Relaxed structures from a DFT study of these cases:
- the reaction Al(dmae)2* + F* + Hdmae(g) → Al(dmae)3* + HF(g) (dmae = 2-dimethylaminoethoxide) at a top Al atom (originally bonded to 3 O and 3 F) on fluorinated α-Al2O3(0001), with 15.3 F per nm²
- the reaction Al(dmae)3* → Al vacancy + Al(dmae)3(g) (dmae = 2-dimethylaminoethoxide) at a top Al atom (originally bonded to 3 O and 3 F) on fluorinated α-Al2O3(0001), with 15.3 F per nm²
- the reaction Al* + 3 F* → Al vacancy + AlF3(g) at a top Al atom (originally bonded to 3 O and 3 F) on fluorinated α-Al2O3(0001), with 15.3 F per nm²
- the reaction Al* + 3 F* + 3 Hdmae(g) → Al vacancy + Al(dmae)3(g) + 3 HF(g) (dmae = 2-dimethylaminoethoxide) at a top Al atom (originally bonded to 3 O and 3 F) on fluorinated α-Al2O3(0001), with 15.3 F per nm²
- a top Al atom (originally bonded to 3 O and 3 F) carrying 2 dmae (the surface has 2 F fewer; dmae = 2-dimethylaminoethoxide) on fluorinated α-Al2O3(0001), with 15.3 F per nm²
- a top Al atom (originally bonded to 3 O and 3 F) carrying 3 dmae (the surface has 3 F fewer; dmae = 2-dimethylaminoethoxide) on fluorinated α-Al2O3(0001), with 15.3 F per nm²

They can include metastable forms and reference structures, such as a clean host or a free molecule. Learned potentials proposed many of the starting structures, and made any amorphous part.

A slab (Al42C12F39H30N3O45), relaxed in r2SCAN+rVV10 with the first 28 atoms held:
171
Lattice="12.5758 0 0 -6.2879 10.891 0 0 0 25" pbc="T T F"
F 10.91 0.639 6
F 1.387 1.123 6.001
F 3.873 1.349 6.001
F 6.419 2.195 6.001
F 9.472 2.679 6
F -0.618 2.905 6
F 1.928 3.751 6
F 4.981 4.235 6
F 7.466 4.461 6
F -2.563 5.307 6
F 0.489 5.791 6
F 2.975 6.017 6
F 5.521 6.863 6
F -4.002 7.347 6
F -1.516 7.573 6
F 1.03 8.419 6.001
F 4.082 8.903 6
F 6.568 9.129 6
F -3.462 9.975 6
F -0.409 10.459 6
F 2.077 10.684 6
Al 5.391 1.038 6.824
Al 0.899 2.593 6.824
Al 8.984 4.149 6.824
Al 4.492 5.705 6.824
Al 0.001 7.261 6.824
Al -4.491 8.817 6.824
Al 3.594 10.373 6.824
Al 6.289 3.63 7.148
Al -2.694 6.743 7.15
Al 0.9 9.853 7.15
Al 2.691 0.516 7.157
Al 10.785 2.071 7.157
Al 1.796 5.186 7.15
Al 5.391 8.304 7.157
O 4.279 0.077 8.065
O 6.779 0.558 8.061
O 9.612 0.922 8.066
O -0.21 1.628 8.085
O 2.281 2.107 8.067
O 5.113 2.482 8.062
O 7.872 3.187 8.062
O 10.371 3.666 8.064
O 0.623 4.035 8.063
O 3.383 4.742 8.061
O 5.881 5.223 8.062
O 8.704 5.591 8.061
O -1.109 6.299 8.059
O 1.388 6.78 8.059
O 4.216 7.148 8.064
O 6.973 7.862 8.066
O -3.104 8.336 8.063
O -0.277 8.703 8.059
O 2.484 9.413 8.063
O 4.984 9.895 8.085
O -4.772 10.259 8.085
Al 0.001 0 8.941
Al 8.092 1.553 8.866
Al 3.589 3.108 8.866
Al -0.895 4.667 8.876
Al 7.186 6.23 8.866
Al 2.695 7.783 8.876
Al -1.798 9.333 8.877
Al 5.38 1.037 9.419
Al 0.892 2.58 9.438
Al 8.988 4.14 9.419
Al 4.496 5.713 9.419
Al 0.001 7.261 9.411
Al -4.499 8.829 9.438
Al 3.609 10.373 9.438
O 8.36 0.11 10.233
O 3.862 1.684 10.229
O 6.685 2.038 10.239
O 9.188 2.504 10.23
O -0.625 3.236 10.244
O 2.203 3.597 10.234
O 4.711 4.084 10.239
O 7.469 4.77 10.239
O -2.287 5.165 10.218
O 0.206 5.633 10.231
O 2.959 6.327 10.218
O 5.815 6.705 10.229
O 8.302 7.184 10.233
O -1.512 7.897 10.23
O 1.308 8.253 10.231
O 3.8 8.731 10.243
O -3.172 9.816 10.243
O -0.67 10.29 10.218
O 11.193 0.49 10.286
O 1.117 0.954 10.286
O 6.557 9.447 10.286
Al 1.789 5.19 11.125
Al -2.687 6.747 11.124
Al 0.9 9.845 11.124
Al 2.693 0.513 11.189
Al 10.787 2.075 11.19
Al 6.288 3.63 11.151
Al 5.386 8.303 11.189
Al 8.064 1.556 11.447
Al 3.603 3.13 11.447
Al 7.198 6.205 11.446
Al -0.917 4.675 11.473
Al 2.699 7.759 11.473
Al -1.78 9.35 11.475
Al 0.001 -0.001 11.601
F 4.119 0.008 12.215
F 10.515 3.563 12.219
F 4.234 7.322 12.216
F 7.052 0.39 12.302
F 9.541 1.255 12.332
F 2.604 2.002 12.332
F 5.106 2.813 12.314
F 7.587 3.015 12.314
F 0.615 4.369 12.284
F 3.101 4.589 12.302
F 6.172 5.063 12.314
F 8.713 5.911 12.302
F -1.383 6.155 12.298
F 1.65 6.616 12.298
F 6.72 7.634 12.332
F -2.815 8.174 12.281
F -0.265 9.011 12.298
F 2.199 9.241 12.282
O -0.512 1.525 12.433
O 5.224 9.682 12.434
O -4.707 10.571 12.434
H 0.765 2.664 13.582
H -4.383 8.889 13.581
H 3.604 10.233 13.585
C -0.043 1.956 13.731
C -4.572 9.948 13.731
C 4.618 9.874 13.732
H 0.391 1.085 14.218
H -5.539 10.024 14.224
H 5.164 10.677 14.223
H 10.485 2.209 14.338
H 5.412 7.971 14.342
H 2.969 0.691 14.351
H 5.221 0.65 14.491
H 9.393 4.184 14.495
H 4.243 6.04 14.486
C -1.106 2.561 14.644
N -1.107 4.018 14.641
N 3.35 7.922 14.626
C 4.613 8.649 14.642
N -2.243 9.819 14.614
C -3.505 10.547 14.642
H 0.951 4.183 15.005
H 2.563 6.037 15.031
H -3.127 7.95 14.956
H 2.182 9.626 14.986
H -0.215 10.084 15.012
C -2.369 4.545 15.125
H -2.351 5.634 15.065
C 3.516 6.564 15.107
C -1.15 10.64 15.1
H -1.385 8.016 15.203
H 1.368 8.084 15.242
H 0.016 5.65 15.284
C -2.316 8.569 15.342
C 0.005 4.563 15.393
C 2.315 8.613 15.368
H -0.938 2.177 15.671
H 4.852 8.985 15.671
H -3.912 10.575 15.672
H 5.009 0.044 16.158
H 10.001 4.259 16.173
H 3.851 6.524 16.16
H -2.478 8.719 16.426
H 2.541 8.677 16.449
H -0.051 4.319 16.47

A slab (Al42C12F39H30N3O45), relaxed in r2SCAN+rVV10 with the first 28 atoms held:
171
Lattice="12.5758 0 0 -6.2879 10.891 0 0 0 25" pbc="T T F"
F 10.91 0.639 6
F 1.387 1.123 6.001
F 3.873 1.349 6.001
F 6.419 2.195 6.001
F 9.472 2.679 6
F -0.618 2.905 6
F 1.928 3.751 6
F 4.981 4.235 6
F 7.466 4.461 6
F -2.563 5.307 6
F 0.489 5.791 6
F 2.975 6.017 6
F 5.521 6.863 6
F -4.002 7.347 6
F -1.516 7.573 6
F 1.03 8.419 6.001
F 4.082 8.903 6
F 6.568 9.129 6
F -3.462 9.975 6
F -0.409 10.459 6
F 2.077 10.684 6
Al 5.391 1.038 6.824
Al 0.899 2.593 6.824
Al 8.984 4.149 6.824
Al 4.492 5.705 6.824
Al 0.001 7.261 6.824
Al -4.491 8.817 6.824
Al 3.594 10.373 6.824
Al 6.289 3.631 7.149
Al 1.796 5.184 7.149
Al 0.899 9.854 7.149
Al 2.69 0.516 7.157
Al 10.785 2.071 7.158
Al -2.694 6.743 7.15
Al 5.392 8.304 7.157
O 4.279 0.077 8.064
O 6.78 0.558 8.062
O 9.611 0.921 8.068
O -0.21 1.628 8.085
O 2.282 2.108 8.065
O 5.115 2.482 8.061
O 7.872 3.187 8.063
O 10.37 3.666 8.065
O 0.622 4.035 8.063
O 3.384 4.742 8.06
O 5.882 5.225 8.065
O 8.704 5.591 8.061
O -1.109 6.299 8.06
O 1.388 6.779 8.057
O 4.218 7.148 8.062
O 6.971 7.861 8.069
O -3.105 8.335 8.063
O -0.278 8.702 8.058
O 2.484 9.413 8.06
O 4.984 9.895 8.086
O -4.773 10.259 8.085
Al 0.002 0 8.944
Al 8.092 1.553 8.869
Al 3.589 3.107 8.865
Al -0.895 4.666 8.88
Al 7.188 6.23 8.87
Al 2.695 7.783 8.858
Al -1.8 9.333 8.876
Al 5.383 1.036 9.418
Al 0.892 2.582 9.438
Al 8.989 4.139 9.42
Al 4.499 5.712 9.419
Al -0.005 7.26 9.409
Al -4.502 8.83 9.441
Al 3.612 10.375 9.44
O 8.363 0.103 10.239
O 3.865 1.686 10.225
O 6.689 2.034 10.241
O 9.188 2.5 10.23
O -0.625 3.237 10.244
O 2.206 3.598 10.231
O 4.714 4.082 10.238
O 7.469 4.771 10.239
O -2.288 5.166 10.219
O 0.207 5.635 10.232
O 2.96 6.327 10.215
O 5.802 6.707 10.245
O 8.295 7.184 10.235
O -1.516 7.896 10.23
O 1.305 8.256 10.222
O 3.8 8.732 10.244
O -3.172 9.817 10.24
O -0.67 10.288 10.217
O 11.195 0.489 10.289
O 1.119 0.956 10.283
O 6.556 9.448 10.29
Al 1.789 5.187 11.125
Al -2.691 6.747 11.125
Al 0.896 9.844 11.129
Al 2.699 0.519 11.183
Al 10.788 2.073 11.193
Al 6.292 3.626 11.152
Al 5.383 8.307 11.207
Al 3.608 3.134 11.445
Al 2.684 7.757 11.433
Al 8.07 1.55 11.452
Al -0.919 4.674 11.481
Al 7.192 6.203 11.453
Al -1.785 9.349 11.475
Al 0.011 0.007 11.606
F 4.126 0.012 12.208
F 10.504 3.562 12.213
F 7.056 0.384 12.304
F 9.547 1.244 12.335
F 2.608 2.008 12.327
F 5.109 2.807 12.31
F 7.592 3.011 12.314
F 0.621 4.365 12.277
F 3.105 4.594 12.297
F 6.172 5.054 12.315
F 8.711 5.91 12.301
F -1.384 6.159 12.296
F 1.654 6.621 12.295
F 4.182 7.373 12.272
F 6.708 7.627 12.343
F -2.823 8.176 12.281
F -0.27 9.007 12.294
F 2.186 9.208 12.301
O -0.505 1.536 12.435
O 5.249 9.688 12.444
O -4.693 10.582 12.428
H 0.803 2.64 13.586
H -4.391 8.922 13.61
H 3.591 10.057 13.612
C -0.036 1.968 13.734
C 4.646 9.839 13.747
C -4.556 9.988 13.737
H 0.354 1.088 14.241
H -5.515 10.1 14.235
H 5.085 10.724 14.206
H 3.022 0.718 14.317
H 10.501 2.274 14.351
H 5.283 0.627 14.45
H 9.433 4.263 14.475
H 4.121 7.857 14.46
C -1.08 2.624 14.631
N -1.064 4.081 14.583
H 5.831 8.229 14.593
N -2.223 9.829 14.613
C -3.471 10.585 14.628
C 4.828 8.65 14.702
H 1.003 4.231 14.923
H -2.287 5.716 15.002
H -3.151 7.989 15.003
H -0.189 10.056 15.017
C -2.313 4.628 15.082
C -1.112 10.637 15.083
H 0.091 5.718 15.158
C 0.065 4.637 15.305
H -1.408 8.024 15.254
C -2.327 8.6 15.373
H -0.904 2.274 15.668
H -3.873 10.644 15.659
H 2.549 8.945 15.917
H 3.188 10.602 15.986
H 5.047 0.074 16.131
H -2.5 4.362 16.138
N 4.626 9.005 16.1
H 5.808 10.799 16.271
H 0.012 4.43 16.39
C 3.319 9.574 16.369
H -2.489 8.783 16.453
H 6.648 9.252 16.543
C 5.7 9.777 16.683
H 3.151 9.602 17.448
H 5.526 9.882 17.756

A slab (Al42C12F39H30N3O45), relaxed in r2SCAN+rVV10 with the first 28 atoms held:
171
Lattice="12.5758 0 0 -6.2879 10.891 0 0 0 25" pbc="T T F"
F 10.91 0.639 6
F 1.387 1.123 6.001
F 3.873 1.349 6.001
F 6.419 2.195 6.001
F 9.472 2.679 6
F -0.618 2.905 6
F 1.928 3.751 6
F 4.981 4.235 6
F 7.466 4.461 6
F -2.563 5.307 6
F 0.489 5.791 6
F 2.975 6.017 6
F 5.521 6.863 6
F -4.002 7.347 6
F -1.516 7.573 6
F 1.03 8.419 6.001
F 4.082 8.903 6
F 6.568 9.129 6
F -3.462 9.975 6
F -0.409 10.459 6
F 2.077 10.684 6
Al 5.391 1.038 6.824
Al 0.899 2.593 6.824
Al 8.984 4.149 6.824
Al 4.492 5.705 6.824
Al 0.001 7.261 6.824
Al -4.491 8.817 6.824
Al 3.594 10.373 6.824
Al 6.289 3.63 7.149
Al 1.797 5.185 7.147
Al -2.696 6.745 7.149
Al 0.898 9.854 7.15
Al 2.69 0.516 7.159
Al 10.785 2.07 7.157
Al 5.393 8.305 7.158
O 4.28 0.078 8.065
O 6.781 0.557 8.061
O 9.612 0.923 8.07
O -0.21 1.628 8.086
O 2.282 2.109 8.066
O 5.115 2.481 8.062
O 7.874 3.185 8.065
O 10.371 3.666 8.063
O 0.623 4.034 8.06
O 3.383 4.741 8.06
O 5.882 5.224 8.063
O 8.704 5.59 8.062
O -1.111 6.299 8.057
O 1.388 6.781 8.054
O 4.218 7.148 8.06
O 6.972 7.861 8.068
O -3.105 8.335 8.063
O -0.279 8.702 8.059
O 2.485 9.414 8.06
O 4.985 9.896 8.087
O -4.774 10.258 8.087
Al 8.091 1.55 8.869
Al 3.59 3.108 8.867
Al -0.894 4.666 8.861
Al 7.186 6.231 8.871
Al 2.696 7.783 8.855
Al -1.801 9.334 8.882
Al 0.001 0.001 8.951
Al 5.38 1.035 9.42
Al 0.893 2.576 9.439
Al 8.986 4.14 9.42
Al 4.498 5.713 9.418
Al -0.004 7.267 9.406
Al -4.501 8.829 9.443
Al 3.616 10.375 9.443
O 8.367 0.11 10.239
O 3.862 1.688 10.226
O 6.69 2.035 10.238
O 9.2 2.515 10.248
O -0.624 3.239 10.245
O 2.198 3.6 10.236
O 4.708 4.082 10.238
O 7.466 4.768 10.238
O -2.289 5.161 10.222
O 0.21 5.637 10.22
O 2.956 6.328 10.205
O 5.804 6.702 10.24
O 8.296 7.18 10.232
O -1.513 7.894 10.232
O 1.307 8.261 10.219
O 3.805 8.731 10.245
O -3.169 9.816 10.24
O -0.667 10.289 10.219
O 11.195 0.485 10.295
O 1.118 0.951 10.281
O 6.555 9.441 10.298
Al 1.791 5.193 11.126
Al -2.695 6.749 11.127
Al 0.9 9.848 11.13
Al 2.696 0.518 11.187
Al 10.801 2.076 11.206
Al 6.286 3.626 11.15
Al 5.386 8.297 11.222
Al -0.912 4.691 11.439
Al 2.687 7.762 11.425
Al 8.07 1.559 11.451
Al 3.599 3.132 11.45
Al 7.194 6.198 11.452
Al -1.785 9.349 11.485
Al -6.275 10.869 11.618
F 4.134 0.022 12.205
F 4.185 7.332 12.245
F 7.063 0.387 12.305
F 9.547 1.265 12.335
F 2.594 2.01 12.332
F 5.103 2.807 12.31
F 7.583 3.014 12.315
F -1.968 3.576 12.301
F 0.602 4.407 12.296
F 3.1 4.598 12.297
F 6.165 5.052 12.312
F 8.713 5.901 12.297
F -1.382 6.155 12.294
F 1.655 6.631 12.287
F 6.708 7.613 12.34
F -2.833 8.172 12.27
F -0.261 9.005 12.29
F 2.202 9.213 12.3
O -0.504 1.506 12.43
O -4.681 10.571 12.421
O 5.253 9.662 12.477
H 0.539 2.844 13.595
H -4.47 8.903 13.617
H 3.632 10.254 13.609
C -0.081 1.966 13.728
C -4.553 9.978 13.738
C 4.637 9.874 13.774
H 0.553 1.19 14.153
H 4.035 7.851 14.249
H -5.494 10.144 14.249
H 3.106 0.644 14.319
H 10.432 1.787 14.323
H 5.198 10.658 14.28
H 5.364 0.469 14.481
H 5.581 6.256 14.587
N -2.204 9.71 14.557
C -3.423 10.512 14.609
C -1.227 2.226 14.71
C 4.542 8.687 14.719
H -1.412 3.309 14.818
H -3.208 7.894 14.881
H -0.169 9.846 14.994
H -1.462 7.844 15.12
C -1.071 10.456 15.073
N 5.812 8.223 15.258
C -2.356 8.454 15.268
C 5.813 6.794 15.507
H 3.871 9.031 15.531
H -3.802 10.56 15.65
H 6.805 6.484 15.844
N 11.632 1.612 16.004
H 1.056 2.256 16.057
H -1.203 10.742 16.133
H 9.643 1.072 16.343
H 5.083 6.494 16.282
H 6.151 10.037 16.262
H -2.504 8.606 16.354
C 6.186 8.96 16.45
C 0.157 2.282 16.677
C 10.447 1.615 16.843
H 7.202 8.691 16.751
H -0.073 3.34 16.899
H 10.087 2.635 17.067
H 5.508 8.747 17.299
H 0.38 1.774 17.616
H 10.667 1.116 17.789
